DFT results

bare NiAl(110), ordered monolayer of the carboxylic acid C8H8O2 (R-COOH → RCOO* + ½ H2, R = benzyl), 3.46 molecules per nm², 2 per cell
functional: r2SCAN+rVV10 on rev-vdW-DF2 geometries
remark: this kind of calculation missed its lab check; such changes were mostly too negative
work function change upon coating: -1.54 eV

adsorbate-free Ir(111) surface, ordered monolayer of the thiol C11H25NS (R-SH → RS* + ½ H2, R = 11-aminoundecyl), 4.49 molecules per nm², 2 per cell
functional: optB88-vdW on rev-vdW-DF2 geometries
remark: this kind of calculation missed its lab check; such changes were mostly too negative; noisy by about 0.05 eV
work function change upon coating: -2.30 eV

adsorbate-free Pt(111) surface, ordered monolayer of the carboxylic acid C19H38O2 (R-COOH → RCOO* + ½ H2, R = octadecyl), 3.75 molecules per nm², 1 per cell
functional: optB88-vdW on rev-vdW-DF2 geometries
remark: this kind of calculation missed its lab check; such changes were mostly too negative; noisy by about 0.05 eV
work function change upon coating: -1.77 eV

uncoated rutile-phase SnO2(110), ordered monolayer of the phosphonic acid C6H6F9O3P (R-PO(OH)2 → RPO3H* + H*, R = 1H,1H,2H,2H-perfluorohexyl, H* on a surface anion), 2.33 molecules per nm², 1 per cell
functional: optB88-vdW on rev-vdW-DF2 geometries
remark: this kind of calculation missed its lab check; sensitive to the slab's thickness; such changes were mostly too negative; protons moved, so the layer isn't quite the equation's product
Φ_coated − Φ_uncoated (step in E_vac at zero band bending): -0.03 eV

clean anatase TiO2(101) surface, ordered monolayer of the thiol C11H25NS (R-SH → RS* + H*, R = 11-aminoundecyl, H* on a surface anion), 3.45 molecules per nm², 2 per cell
functional: BEEF-vdW on rev-vdW-DF2 geometries
remark: this kind of calculation missed its lab check; such changes were mostly too negative; protons moved, so the layer isn't quite the equation's product
Φ_coated − Φ_uncoated (step in E_vac at zero band bending): -0.52 eV

adsorbate-free Ti(0001) surface, ordered monolayer of the thiol C18H38S (R-SH → RS* + ½ H2, R = octadecyl), 4.49 molecules per nm², 1 per cell
functional: r2SCAN+rVV10 on rev-vdW-DF2 geometries
remark: this kind of calculation missed its lab check; r2SCAN+rVV10's magnetism here may be an artefact; such changes were mostly too negative; without spin, though the layer may be magnetic
work function change upon coating: -2.18 eV

adsorbate-free Re(0001) surface, ordered monolayer of the phosphonic acid C10H6F17O3P (R-PO(OH)2 → RPO3H* + ½ H2, R = 1H,1H,2H,2H-perfluorodecyl), 3.05 molecules per nm², 1 per cell
functional: r2SCAN+rVV10 on rev-vdW-DF2 geometries
remark: this kind of calculation missed its lab check; such changes were mostly too negative
work function change upon coating: -0.56 eV

uncoated TiC(100) substrate, ordered monolayer of the amine C4H11N (R-NH2 → RNH2*, R = butyl), 5.36 molecules per nm², 1 per cell
functional: rev-vdW-DF2
remark: this kind of calculation missed its lab check; such changes were mostly too negative
work function change upon coating: -2.59 eV

uncoated AlN(10-10) substrate, ordered monolayer of the sulfonic acid C10H5F17O3S (R-SO3H → RSO3* + H*, R = 1H,1H,2H,2H-perfluorodecyl, H* on a surface anion), 2.59 molecules per nm², 2 per cell
functional: rev-vdW-DF2
remark: this kind of calculation missed its lab check; such changes were mostly too negative
Φ_coated − Φ_uncoated (step in E_vac at zero band bending): 0.23 eV

bare Ag(111), ordered monolayer of the sulfonic acid C10H5F17O3S (R-SO3H → RSO3* + ½ H2, R = 1H,1H,2H,2H-perfluorodecyl), 2.78 molecules per nm², 1 per cell
functional: r2SCAN+rVV10 on rev-vdW-DF2 geometries
remark: this kind of calculation missed its lab check; such changes were mostly too negative
work function change upon coating: 0.95 eV

bare Rh(111), ordered monolayer of the thiol C12H10S (R-SH → RS* + ½ H2, R = biphenyl-4-yl), 3.22 molecules per nm², 1 per cell
functional: optB88-vdW on rev-vdW-DF2 geometries
remark: this kind of calculation missed its lab check; such changes were mostly too negative; noisy by about 0.05 eV
work function change upon coating: -1.51 eV

adsorbate-free Ta(110) surface, ordered monolayer of the phosphonic acid C7H9O3P (R-PO(OH)2 → RPO3H* + ½ H2, R = benzyl), 4.35 molecules per nm², 2 per cell
functional: BEEF-vdW on rev-vdW-DF2 geometries
remark: this kind of calculation missed its lab check; such changes were mostly too negative
work function change upon coating: -2.33 eV

bare hexagonal La2O3(0001), ordered monolayer of the thiol C18H38S (R-SH → RS* + H*, R = octadecyl, H* on a surface anion), 4.99 molecules per nm², 2 per cell
functional: optB88-vdW on rev-vdW-DF2 geometries
remark: this kind of calculation missed its lab check; such changes were mostly too negative; includes a rearrangement of the surface
Φ_coated − Φ_uncoated (step in E_vac at zero band bending): -0.03 eV

hydroxylated α-Al2O3(1-102), with 4.1 terminal OH and 4.1 bridging OH per nm², ordered monolayer of the aminosilane C10H17NSi (O-H* + R-SiMe2(NMe2) → O-SiMe2R* + HNMe2, R = phenyl), 2.74 molecules per nm², 2 per cell
functional: BEEF-vdW on rev-vdW-DF2 geometries
remark: this kind of calculation missed its lab check; such changes were mostly too negative
Φ_coated − Φ_uncoated (step in E_vac at zero band bending): 0.12 eV

uncoated GaN(10-10) substrate, ordered monolayer of the phosphonic acid C6H7O3P (R-PO(OH)2 → RPO3H* + H*, R = phenyl, H* on a surface anion), 3.04 molecules per nm², 1 per cell
functional: rev-vdW-DF2
remark: this kind of calculation missed its lab check; such changes were mostly too negative; protons moved, so the layer isn't quite the equation's product
Φ_coated − Φ_uncoated (step in E_vac at zero band bending): 0.28 eV

uncoated TiN(100) substrate, ordered monolayer of the phosphonic acid C12H24F3O3P (R-PO(OH)2 → RPO3H* + ½ H2, R = 12,12,12-trifluorododecyl), 3.2 molecules per nm², 2 per cell
functional: rev-vdW-DF2
remark: this kind of calculation missed its lab check; such changes were mostly too negative
work function change upon coating: 1.48 eV

adsorbate-free Au(111) surface, ordered monolayer of the amine C18H39N (R-NH2 → RNH2*, R = octadecyl), 5.49 molecules per nm², 2 per cell
functional: rev-vdW-DF2
remark: this kind of calculation missed its lab check; such changes were mostly too negative; without the herringbone reconstruction; not every molecule is bonded to the surface
work function change upon coating: -2.17 eV

bare Nb(110), ordered monolayer of the amine C4H11N (R-NH2 → RNH2*, R = butyl), 5.21 molecules per nm², 2 per cell
functional: BEEF-vdW on rev-vdW-DF2 geometries
remark: this kind of calculation missed its lab check; such changes were mostly too negative
work function change upon coating: -2.73 eV

(0001) surface of β-Si3N4 with OH and NH coverages of 6.0 and 6.0 nm⁻², ordered monolayer of the aminosilane C15H35NOSi (O-H* + R-SiMe2(NMe2) → O-SiMe2R* + HNMe2, R = 11-hydroxyundecyl), 2 molecules per nm², 1 per cell
functional: rev-vdW-DF2
remark: this kind of calculation missed its lab check; such changes were mostly too negative
Φ_coated − Φ_uncoated (step in E_vac at zero band bending): -1.58 eV

uncoated ZrN(100) substrate, ordered monolayer of the phosphonic acid C8H19O3P (R-PO(OH)2 → RPO3H* + ½ H2, R = octyl), 3.18 molecules per nm², 1 per cell
functional: BEEF-vdW on rev-vdW-DF2 geometries
remark: this kind of calculation missed its lab check; such changes were mostly too negative
work function change upon coating: 0.24 eV

bare tetragonal SrTiO3(001), SrO-ended, ordered monolayer of the sulfonic acid C6H6O3S (R-SO3H → RSO3* + H*, R = phenyl, H* on a surface anion), 3.3 molecules per nm², 1 per cell
functional: rev-vdW-DF2
remark: this kind of calculation missed its lab check; such changes were mostly too negative
Φ_coated − Φ_uncoated (step in E_vac at zero band bending): 0.91 eV

bare Co(0001), ordered monolayer of the carboxylic acid C12H24O3 (R-COOH → RCOO* + ½ H2, R = 11-hydroxyundecyl), 4.76 molecules per nm², 1 per cell
functional: r2SCAN+rVV10 on rev-vdW-DF2 geometries
remark: this kind of calculation missed its lab check; such changes were mostly too negative
work function change upon coating: -2.25 eV

bare w-ZnO(10-10), ordered monolayer of the thiol C11H24OS (R-SH → RS* + H*, R = 11-hydroxyundecyl, H* on a surface anion), 3.98 molecules per nm², 2 per cell
functional: BEEF-vdW on rev-vdW-DF2 geometries
remark: this kind of calculation missed its lab check; such changes were mostly too negative
Φ_coated − Φ_uncoated (step in E_vac at zero band bending): -0.81 eV

H-terminated Si(110) (one H per surface Si atom), ordered monolayer of the alkyne C12H5F17 (Si-H* + R-C≡CH → Si-CH=CHR*, R = 1H,1H,2H,2H-perfluorodecyl), 3.19 molecules per nm², 2 per cell
functional: optB88-vdW on rev-vdW-DF2 geometries
remark: this kind of calculation missed its lab check; such changes were mostly too negative
Φ_coated − Φ_uncoated (step in E_vac at zero band bending): 0.28 eV